Simulation summary

When a Ti atom (bonded to 4 I, and to 2 Si and 2 Ti of the surface) of intact adsorbed TiI4 on clean C54 TiSi2(001) surface (0.64 nm⁻² coverage) is calculated with r2SCAN ΔSCF on r2SCAN+rVV10 geometries (remark: its lab check passed, but had no case like this; the thin slab distorts; the surface is metastable, as it has a lower form; partly dissociated, with a bond stretched by over 18%; its calibration, in a metal, may not carry over; less sure for a transition metal in a compound), the binding energy of the Ti 2p3/2 photoemission line (zero at the Fermi level, calibrated using one measured line) is 454.30 eV.